{"compound": "TbMn2Si2", "space_group": "No. 139", "method": "DFT (r2SCAN)", "square root of the per-axis mean-square displacement (MSD) of Tb at 0 K [Å]": 0.033, "square root of the per-axis mean-square displacement (MSD) of Mn at 0 K [Å]": 0.042, "square root of the per-axis mean-square displacement (MSD) of Si at 0 K [Å]": 0.048}